At the PBEsol level, the band of the O-H stretch of weakly hydrogen-bonded OH bonded to Si (the higher in wavenumber of 2 such; 2 modes per cell) at the reacting site before the step O-SiMe3* + SiCl4 → O-SiCl3* + SiMe3Cl (earlier: SiMe3(NMe2) binds at O-H and loses NMe2 as HNMe2) on α-cristobalite SiO2(101) with 4.9 single silanols per nm² (1.6 nm² cell) shows an average length of the stretching bonds of 0.980 Å.